First-principles data

compound  space group  method  volume [Å^3/atom]
cesium calcium iodide  R-3c  r²SCAN  47